r2SCAN+rVV10 shifted to the HSE06 gap predicts that K2Cd3Te4 (Pnma) has a refractive index at 589 nm (along a) of 2.70, a refractive index at 589 nm (along b) of 2.67 and a refractive index at 589 nm (along c) of 2.82.

r2SCAN+U shifted to the HSE06 gap gives FeScO3 (P6_3/mmc) a refractive index at 589 nm (across c) of 2.22 and a refractive index at 589 nm (along c) of 2.18.

r2SCAN shifted to the HSE06 gap gives CaTiN2 (R-3m) a refractive index at 589 nm (across c) of 4.16 and a refractive index at 589 nm (along c) of 3.98.

r2SCAN shifted to the HSE06 gap predicts that TlMn(SeO4)2 (C2/m) has a refractive index at 589 nm (at 19° from a) of 1.82, a refractive index at 589 nm (along b) of 1.88 and a refractive index at 589 nm (at 17° from c) of 1.91.

r2SCAN shifted to the HSE06 gap+SOC gives Cs3Pb2Br4Cl3 (Imm2) a refractive index at 589 nm (along a) of 2.05, a refractive index at 589 nm (along b) of 2.05 and a refractive index at 589 nm (along c) of 2.32.

r2SCAN+rVV10 shifted to the HSE06 gap predicts that Sr2MgSe3 (Pnma) has a refractive index at 589 nm (along a) of 2.34, a refractive index at 589 nm (along b) of 2.32 and a refractive index at 589 nm (along c) of 2.34.

r2SCAN shifted to the HSE06 gap predicts that BaY4Si5O17 (P2_1/m) has a refractive index at 589 nm (along b) of 1.71, a refractive index at 589 nm (along c) of 1.73 and a refractive index at 589 nm (perpendicular to the bc plane) of 1.74.

r2SCAN+rVV10 shifted to the HSE06 gap gives NaAgUSe3 (Cmcm) a refractive index at 589 nm (along a) of 2.81, a refractive index at 589 nm (along b) of 2.51 and a refractive index at 589 nm (along c) of 2.97.